Simulation summary

We ran r²SCAN on Cd diffusing by the vacancy mechanism in AlTa2C in #194 (on the Al sublattice, in a pair with one Al vacancy) and found that its magnetic moment of Cd at the transition state is 0 Bohr magnetons, its saddle-point relaxation volume is 6.1 Å³, its shortest Cd–Ta separation in the transition-state geometry is 2.85 angstrom and its shortest Cd–Al separation in the transition-state geometry is 2.96 angstrom.
We ran r²SCAN on Cd migration by the interstitial mechanism in RuSi in Pm-3m and found that its m_Cd, lowest-energy state is 0 Bohr magnetons, its relaxation volume Ω_rel of the lowest-energy state is 30.7 Å³, its d_min(Cd-Ru) in the lowest-energy configuration is 2.67 angstrom and its d_min(Cd-Si) in the lowest-energy configuration is 2.71 angstrom.